Computed values

With r2SCAN ΔSCF on r2SCAN+rVV10 geometries, we obtain for a surface Pt atom (bonded to 9 Pt, and to C and 2 Co of the adsorbate; 0.2 Å above the adsorbate-free surface's top heavy atom) beside the adsorbed product of the step CCTBA → CO* + C11H10Co2O5* (CCTBA dissociates at its Co-C bond) on bare Pt(111) surface (adsorbed at an areal density of 0.94/nm²) (remark: its lab check passed, but had no case like this; the program warned about the relaxation's electronic state; the product may have lower forms) a Pt 4f7/2 binding energy (referenced to the Fermi level, calibrated to one measured line) of 71.69 eV, a platinum 4f7/2 core-electron binding energy shift (ΔCEBE) from the same level in the substrate of 0.62 eV, an initial-state Pt 4f7/2 chemical shift referenced to the substrate signal of 0.32 eV and a core-hole screening contribution to the Pt 4f7/2 BE shift relative to the substrate signal of 0.30 eV.